Simulation summary

low-cristobalite SiO₂(101) (single-silanol coverage: 4.9 nm⁻²), band of the C-C stretch of CH2 bonded to two C (mixed with the rock of CH2 bonded to two C; the 2nd highest in wavenumber of 4 such; one mode per cell) at the reacting site after the step O-H* + Ir(EtCp)(cod) → O-Ir(cod)* + EtCpH (cod = 1,5-cyclooctadiene), supercell cross-section 1.6 nm² | rev-vdW-DF2 (remark: not checked against measurements; the product may have lower forms) | IR intensity per cell from the dynamic dipole normal to the surface 14 km/mol
baddeleyite-type hafnium oxide, Ir substitutional on Hf, 0 charge state, S = 1/2, symmetry close to C1 | DFT-HSE06 | total spin-up minus spin-down population of the Hf atoms 0.01 electrons | total spin-up minus spin-down population of the Ir atoms 0.75 electrons | total spin-up minus spin-down population of the O atoms 0.24 electrons
amorphous Ga-Zn oxide (Ga:Zn = 2:1), O atom (neighbours Ga at 1.83 Å (which has 4 O), Zn at 1.89 Å (3 O), Zn at 2.06 Å (4 O); 3.32 Å from the defect) at an O vacancy (charge 0; the missing O was bonded to 2 Ga and 1 Zn; nearest metals Ga at 1.2 Å, Ga at 1.5 Å, Zn at 2.7 Å, Ga at 3.5 Å and Zn at 3.6 Å) | DFT-r2SCAN (remark: such values missed their lab check; a learned potential made the glass; includes a lasting rearrangement of the glass) | ¹⁷O QCC (C_Q) 5.36 MHz | ηQ 0.61
zinc oxide, Na substitutional on Zn adjacent to a Li interstitial defect, lowest-energy configuration for each charge state | DFT-r2SCAN (remark: not checked against measurements) | relaxation volume of the defect with charge 0 8.9 Å3 | strain derivative of the formation energy in charge state 0 under tensile biaxial strain in the (001) plane -80 meV/% | strain coefficient of the formation energy for uniaxial stress along [100], tension positive, charge state q = 0 -21 meV/%
a shorted capacitor of polar (Pca21) ZrO2 (001) between Ti-ended TiN(111) electrodes, 8 cation planes thick, rock-salt TiN strained to fit the film, abrupt single-domain model, polarization counted from cubic fluorite, with 1 O removed for each outermost cation at its top interface | PBEsol on r2SCAN+rVV10 geometries (remark: not checked against measurements; a band edge is near the Fermi level in r2SCAN+rVV10, so carriers may spill into the film; electrons in the film probably pin an interface's barrier) | up-minus-down polarization difference in n-type SBH, averaged over both electrodes -0.16 eV
titanium disilicide in Cmcm, freestanding 1.14 nm (110) film, 20 atomic layers, symmetric Si termination, as-cut d12 = 0.40 Å to the subsurface Si layer, T = 300 K, I ∥ [001] | RPBE on rescaled r2SCAN geometries (remark: not checked against measurements) | ballistic-limit G/W (chemical potential shift Δμ = -0.2 eV) 5.24 G₀/nm | ballistic-limit G/W (chemical potential shift Δμ = -0.1 eV) 4.44 G₀/nm | ballistic-limit G/W (chemical potential shift Δμ = +0.1 eV) 3.68 G₀/nm | ballistic-limit G/W (chemical potential shift Δμ = +0.2 eV) 3.78 G₀/nm
monoclinic zirconia in P2₁/c, F substitutional on O adjacent to a Mg substitutional on Zr, charge 0, spin 1/2, on the O site with 3 Zr at a mean 2.09 Å, about C1 symmetry, nucleus: O with 3 Zr at 2.03 to 2.18 Å, 2.91 Å from the atom with the most spin | r2SCAN on HSE06 geometries (remark: this charge is never the stable one; in a test radical the isotropic part was over 25% off the all-electron value) | ¹⁷O isotropic hyperfine coupling constant -5.89 MHz | uniaxial hyperfine constant b of the oxygen-17 nucleus (A∥ = a + 2b) -6.10 MHz
In-Ga-Zn oxide (amorphous, 1:2:1 metal atomic ratio), O atom (bonded to 1 In and 3 Ga at 1.88 to 2.38 Å), defect-free, melt-quenched sample 7 | DFT-r2SCAN (remark: such values missed their lab check; a learned potential made the glass) | ¹⁷O QCC (C_Q) 2.20 MHz | ηQ 0.24
rock-salt phase of AlN containing 4.17 at.% Si (cation basis) and 4.17 at.% C (anion basis), fully relaxed Al₄₆Si₂C₂N₄₆ supercell, one special quasi-random structure | HSE06 on r2SCAN+rVV10 geometries (remark: not checked against measurements) | valence band top measured from that of the wurtzite phase, using anion alignment 0.54 eV | E_CBM − E_CBM(wurtzite), aligned at the anions 0.51 eV
α-quartz germanium dioxide, Li substitutional on Ge | DFT-HSE06 (remark: the host's gap may be too narrow) | charge-state transition level (2+/+) referenced to the VBM 2.22 eV | charge-state transition level (2+/+) under the CBM 3.36 eV | charge-state transition level (−/2−) referenced to the VBM 3.89 eV | charge-state transition level (−/2−) under the CBM 1.69 eV | charge-state transition level (2−/3−) referenced to the VBM 4.70 eV | charge-state transition level (2−/3−) under the CBM 0.89 eV
β-Si3N4(0001) with 6.0 NH2 and 6.0 NH per nm², band of the Si-N stretch of NH2 bonded to Hf and Si (mixed with the motion of the slab's own bonds; 5 modes per cell) at the reacting site before the step N-HfCl3* + NH3 → N-HfCl2(NH2)* + HCl (earlier: HfCl4 binds at N-H and loses Cl as HCl), 1.5 nm² cell | r2SCAN+rVV10 (remark: such values missed their lab check in r2SCAN+rVV10) | intensity-weighted mean harmonic frequency 791 cm^-1 | ν̃_harm with H replaced by ²H 761 cm^-1
HF + SiF₃(SiH₂OH) reaction yielding SiF₄ + SiH₃(OH) in water, 1 M in pure H2O, no dissociation, no explicit solvent waters | PBE0-D3(BJ)/SMD//B3LYP-D4 (remark: checked against only a few measurements; the continuum hydrates HF too weakly) | ΔG_rxn at 25 °C -123.0 kJ/mol
silicon, Au at a substitutional site adjacent to a vanadium interstitial defect, charge +2, spin 1, about C2v symmetry, nucleus: V with 9 Si at 2.45 to 2.77 Å and 1 Au at 2.75 Å, part of the defect and with the most spin | DFT-HSE06 | site spin magnetisation (Voronoi-cell integration) 2.235 electrons | integrated s spin density inside the atomic PAW sphere 0.019 electrons | p-orbital spin population in the atom's PAW sphere 0.021 electrons | integrated d spin density inside the atomic PAW sphere 2.043 electrons
β-gallium oxide in C2/m, Hf substitutional on Ga adjacent to a Ga monovacancy, Ga sites with 4 O ligands, mean bond length 1.84 Å, and 4 O ligands, mean bond length 1.84 Å, net spin moment 2 μB when the charge is 0 and 1 μB when it is -1 | DFT-r2SCAN (remark: it has rearranged away from the named sites; one charge is never the lowest (negative U); from an extrapolated curve; such barriers missed their lab check, and real ones can be far lower) | Marcus electron-capture barrier, q = 0 0.33 eV
interstitial hydrogen in amorphous indium tin zinc oxide (In:Sn:Zn = 3:1:2), charge -1, hydroxyl O bonded to Sn at 2.16 Å and In at 2.35 and 2.36 Å, next O at 1.65 Å from H | DFT-r2SCAN (remark: a learned potential made the glass; this method's wavenumbers just missed their lab check) | O-H stretching vibration wavenumber without anharmonic correction 3118 cm^-1 | interatomic distance of the O–H bond 0.992 angstrom | q_Bader(H) 0.61 e
Si2N2O in Cmc21, Al on Si's site next to Al on Si's site, in its lowest form at each charge | DFT-HSE06 (remark: one charge would lose its carrier to a band; not checked against measurements) | charge-state transition level (+/0) referenced to the VBM 0.00 eV | ∂(ε(+1/0) − E_VBM)/∂P 11 meV/GPa | rate of change with pressure of EC − ET for the (+1/0) level 46 meV/GPa